First-principles data

tetragonal MnPd<sub>5</sub>Bi [No. 123], neutral point defect V<sub>Pd</sub> (10-fold site), simulation box of 28 atoms; DFT (r2SCAN); D(E) averaged from about 0.4 eV below to about 0.4 eV above E<sub>F</sub>: 0.409 states/eV per atom; spin polarization ratio near the Fermi energy: 9.68 %; net magnetic moment of the simulation cell (spin only): 18.81 μB; largest local spin magnetic moment μ<sub>spin</sub>: 4.347 μB
Mg2La3In4 [C2/m], neutral Mg vacancy, 36-atom cell; DFT (r2SCAN); D(E) averaged from about 0.4 eV below to about 0.4 eV above E<sub>F</sub>: 0.615 states/eV per atom
tetragonal ditungsten boride (W<sub>2</sub>B) [No. 140], point defect Hf<sub>W</sub>, sublattice concentration 1/16; DFT (r2SCAN); D(E) averaged from about 0.4 eV below to about 0.4 eV above E<sub>F</sub>: 0.472 states/eV per atom
TiTaNbRu3 [P4mm]; r2SCAN+SOC; D(E) averaged from about 0.4 eV below to about 0.4 eV above E<sub>F</sub>: 0.679 states/eV per atom